First-principles data

crystal, space group, theory, result
CdMgTe3Zn, Cc, r²SCAN, mean separation ⟨d⟩ between zinc and its 4 closest neighbors 2.661 Å; mean separation ⟨d⟩ between magnesium and its 4 closest neighbors 2.792 Å
ScAsO4, Pbcn, PBEsol, enthalpy of formation -2.26 eV/atom